Calculated properties

interstitial O near the interface of SiO2 on the polar faces of 4H-SiC (7.2 Å into the 4H-SiC from interface 1, the Si face, (0001), of 4H-SiC against SiO2, bonded to 1 C + 2 Si at charge +2, bonded to 4 Si at charge -2) was studied in HISS (remark: one site in one model; the same calculation in HSE06 missed its lab check), where its Fermi level above the 4H-SiC VBM at which charge states 0 and -2 have equal formation energy equals 2.90 eV.